DFT results

| crystal | symmetry | theory | largest unsigned sphere-projected magnetic moment among platinum sites [μB] | largest unsigned sphere-projected magnetic moment among oxygen sites [μB] |
|---|---|---|---|---|
| Ba5Pt2O9(O2) | C2/c | HSE06 | 0.32 | 0.21 |